Calculated properties

We ran r2SCAN meta-GGA on Y5AgIn4 in P4/mmm and found that its magnetic polarization J is 0.008 T and its spin polarization at E_F is 7 %.
We ran r2SCAN meta-GGA on Ti3TaFe2 in P4/mmm and found that its magnetic polarization J is 0.037 T and its spin polarization at E_F is 16 %.